First-principles data

Ba2Ru3O8 in C2/m
functional: r2SCAN
44 component of the elastic stiffness tensor in Voigt notation: 44.8 GPa
55 component of the elastic stiffness tensor in Voigt notation: 49.9 GPa
66 component of the elastic stiffness tensor in Voigt notation: 9.5 GPa
15 component of the elastic stiffness tensor in Voigt notation: -2.6 GPa
25 component of the elastic stiffness tensor in Voigt notation: -7.1 GPa
35 component of the elastic stiffness tensor in Voigt notation: -8.6 GPa

Ni₂ZnP₂ in C2/m, #12
functional: r2SCAN
11 component of the elastic stiffness tensor in Voigt notation: 214 GPa
12 component of the elastic stiffness tensor in Voigt notation: 96.2 GPa
13 component of the elastic stiffness tensor in Voigt notation: 114 GPa
22 component of the elastic stiffness tensor in Voigt notation: 281 GPa
23 component of the elastic stiffness tensor in Voigt notation: 98.0 GPa
33 component of the elastic stiffness tensor in Voigt notation: 244 GPa

BaCa(HPO4)2 in P21/c
functional: r2SCAN
44 component of the elastic stiffness tensor in Voigt notation: 34.0 GPa
55 component of the elastic stiffness tensor in Voigt notation: 29.3 GPa
66 component of the elastic stiffness tensor in Voigt notation: 33.9 GPa
15 component of the elastic stiffness tensor in Voigt notation: -8.0 GPa
25 component of the elastic stiffness tensor in Voigt notation: 2.2 GPa
35 component of the elastic stiffness tensor in Voigt notation: 1.5 GPa

SrCuZn in C2/m, #12
functional: r2SCAN
11 component of the elastic stiffness tensor in Voigt notation: 56.6 GPa
12 component of the elastic stiffness tensor in Voigt notation: 25.9 GPa
13 component of the elastic stiffness tensor in Voigt notation: 28.6 GPa
22 component of the elastic stiffness tensor in Voigt notation: 69.3 GPa
23 component of the elastic stiffness tensor in Voigt notation: 37.0 GPa
33 component of the elastic stiffness tensor in Voigt notation: 72.7 GPa

Rh2Ga in Pnma
functional: r2SCAN
11 component of the elastic stiffness tensor in Voigt notation: 349 GPa
12 component of the elastic stiffness tensor in Voigt notation: 167 GPa
13 component of the elastic stiffness tensor in Voigt notation: 145 GPa
22 component of the elastic stiffness tensor in Voigt notation: 336 GPa
23 component of the elastic stiffness tensor in Voigt notation: 185 GPa
33 component of the elastic stiffness tensor in Voigt notation: 354 GPa

Pd₄AgBi in C2/m, #12
functional: r2SCAN
44 component of the elastic stiffness tensor in Voigt notation: 54.8 GPa
55 component of the elastic stiffness tensor in Voigt notation: 28.2 GPa
66 component of the elastic stiffness tensor in Voigt notation: 40.3 GPa
15 component of the elastic stiffness tensor in Voigt notation: 15.3 GPa
25 component of the elastic stiffness tensor in Voigt notation: 7.5 GPa
35 component of the elastic stiffness tensor in Voigt notation: -13.5 GPa

C₁₆H₆F₁₀N₂ in P1̄, #2
functional: r²SCAN+rVV10
45 component of the elastic stiffness tensor in Voigt notation: 0.1 GPa
46 component of the elastic stiffness tensor in Voigt notation: -5.2 GPa
56 component of the elastic stiffness tensor in Voigt notation: 1.0 GPa

Ca2BiF2 in I4/mmm
functional: r2SCAN
11 component of the elastic stiffness tensor in Voigt notation: 86.2 GPa
12 component of the elastic stiffness tensor in Voigt notation: 49.6 GPa
13 component of the elastic stiffness tensor in Voigt notation: 31.4 GPa
33 component of the elastic stiffness tensor in Voigt notation: 99.9 GPa
44 component of the elastic stiffness tensor in Voigt notation: 28.6 GPa
66 component of the elastic stiffness tensor in Voigt notation: 26.5 GPa